According to r2SCAN+rVV10 with HSE06 band edges, the Cmc21 disilicon dinitride oxide (110)/I4/mmm Ba2ZrO4 (110) heterointerface has a valence offset (film less substrate) of 0.373 eV and a conduction offset (film less substrate) of 2.41 eV.